Computed values

MnSc2Si2 (space group C2/m, no. 12)
functional: r2SCAN
mean Bader atomic volume of scandium: 11.8 Å^3
mean Bader atomic volume of manganese: 15.6 Å^3
mean Bader atomic volume of silicon: 23.4 Å^3

HfUPbS6 (space group P-31c, no. 163)
functional: r²SCAN+rVV10
mean Bader atomic volume of lead: 24.4 Å^3
mean Bader atomic volume of uranium: 17.3 Å^3
mean Bader atomic volume of hafnium: 12.3 Å^3
mean Bader atomic volume of sulfur: 29.1 Å^3

In6MgBa2 (space group P-3m1, no. 164)
functional: r2SCAN
mean Bader atomic volume of barium: 29.4 Å^3
mean Bader atomic volume of magnesium: 10.1 Å^3
mean Bader atomic volume of indium: 33.2 Å^3

CuSeS (space group Pmn21, no. 31)
functional: r2SCAN
mean Bader atomic volume of copper: 11.5 Å^3
mean Bader atomic volume of selenium: 22.1 Å^3
mean Bader atomic volume of sulfur: 20.2 Å^3

Pt2FeMo (space group I4/mmm, no. 139)
functional: r2SCAN
mean Bader atomic volume of molybdenum: 13.2 Å^3
mean Bader atomic volume of iron: 10.3 Å^3
mean Bader atomic volume of platinum: 17.3 Å^3

CuAl6(PO4)4(OH)8·4H2O (space group P-1, no. 2)
functional: r²SCAN+U
mean Bader atomic volume of copper: 9.7 Å^3
mean Bader atomic volume of aluminum: 3.2 Å^3
mean Bader atomic volume of hydrogen: 1.6 Å^3
mean Bader atomic volume of phosphorus: 2.7 Å^3
mean Bader atomic volume of oxygen: 14.0 Å^3

Sr2Cs3Br7 (space group I4/mmm, no. 139)
functional: r²SCAN+rVV10
mean Bader atomic volume of cesium: 43.2 Å^3
mean Bader atomic volume of strontium: 18.3 Å^3
mean Bader atomic volume of bromine: 45.9 Å^3

IrNi3La2Sb4 (space group P-4m2, no. 115)
functional: r2SCAN
mean Bader atomic volume of lanthanum: 22.0 Å^3
mean Bader atomic volume of nickel: 15.3 Å^3
mean Bader atomic volume of iridium: 23.2 Å^3
mean Bader atomic volume of antimony: 23.5 Å^3

CuTi8C4 (space group C2/m, no. 12)
functional: r2SCAN
mean Bader atomic volume of titanium: 11.4 Å^3
mean Bader atomic volume of copper: 24.2 Å^3
mean Bader atomic volume of carbon: 13.8 Å^3

LaY3Ag4 (space group P4/mmm)
functional: r2SCAN
mean Bader atomic volume of lanthanum: 24.0 Å^3
mean Bader atomic volume of yttrium: 17.6 Å^3
mean Bader atomic volume of silver: 30.5 Å^3

Au2PdTi2 (space group Cmcm, no. 63)
functional: r2SCAN
mean Bader atomic volume of titanium: 10.7 Å^3
mean Bader atomic volume of palladium: 20.2 Å^3
mean Bader atomic volume of gold: 20.3 Å^3

NbOI2 (space group C2)
functional: r²SCAN+rVV10
mean Bader atomic volume of niobium: 13.1 Å^3
mean Bader atomic volume of oxygen: 14.6 Å^3
mean Bader atomic volume of iodine: 40.4 Å^3

FeTi4Ge3 (space group I4/mcm, no. 140)
functional: r2SCAN
mean Bader atomic volume of titanium: 11.3 Å^3
mean Bader atomic volume of iron: 13.3 Å^3
mean Bader atomic volume of germanium: 20.9 Å^3

AlSc2Ge2 (space group Immm, no. 71)
functional: r2SCAN
mean Bader atomic volume of scandium: 12.1 Å^3
mean Bader atomic volume of aluminum: 14.3 Å^3
mean Bader atomic volume of germanium: 26.9 Å^3

Al2RhNi (space group P4/mmm, no. 123)
functional: r2SCAN
mean Bader atomic volume of nickel: 17.4 Å^3
mean Bader atomic volume of rhodium: 21.7 Å^3
mean Bader atomic volume of aluminum: 5.5 Å^3

Ca3Au3Zn2 (space group Cmcm)
functional: r2SCAN
mean Bader atomic volume of calcium: 14.7 Å^3
mean Bader atomic volume of gold: 32.6 Å^3
mean Bader atomic volume of zinc: 18.8 Å^3

Sc4TeSe (space group P21/m, no. 11)
functional: r2SCAN
mean Bader atomic volume of scandium: 16.6 Å^3
mean Bader atomic volume of tellurium: 37.5 Å^3
mean Bader atomic volume of selenium: 29.3 Å^3

C3H16Cd2N2O14S3 (space group P-1)
functional: r²SCAN+rVV10
mean Bader atomic volume of nitrogen: 12.0 Å^3
mean Bader atomic volume of hydrogen: 3.5 Å^3
mean Bader atomic volume of cadmium: 14.2 Å^3
mean Bader atomic volume of carbon: 7.9 Å^3
mean Bader atomic volume of sulfur: 3.5 Å^3
mean Bader atomic volume of oxygen: 15.6 Å^3

Pt3Y8Se4S (space group R-3m, no. 166)
functional: r2SCAN
mean Bader atomic volume of yttrium: 15.6 Å^3
mean Bader atomic volume of platinum: 34.6 Å^3
mean Bader atomic volume of selenium: 32.6 Å^3
mean Bader atomic volume of sulfur: 28.8 Å^3

RhOsSc2 (space group Fm-3m, no. 225)
functional: r2SCAN
mean Bader atomic volume of scandium: 9.8 Å^3
mean Bader atomic volume of osmium: 24.9 Å^3
mean Bader atomic volume of rhodium: 21.4 Å^3

BeP (space group C2/m)
functional: r2SCAN
mean Bader atomic volume of beryllium: 2.2 Å^3
mean Bader atomic volume of phosphorus: 27.6 Å^3

Co3Fe4 (space group R3m, no. 160)
functional: r2SCAN
mean Bader atomic volume of iron: 11.1 Å^3
mean Bader atomic volume of cobalt: 11.7 Å^3

Np2CeK3S6 (space group C2/m, no. 12)
functional: r²SCAN+rVV10
mean Bader atomic volume of potassium: 21.1 Å^3
mean Bader atomic volume of cerium: 20.6 Å^3
mean Bader atomic volume of neptunium: 21.4 Å^3
mean Bader atomic volume of sulfur: 33.6 Å^3

PaNa3Cl7 (space group Cm, no. 8)
functional: r²SCAN+rVV10
mean Bader atomic volume of sodium: 9.7 Å^3
mean Bader atomic volume of protactinium: 19.1 Å^3
mean Bader atomic volume of chlorine: 32.8 Å^3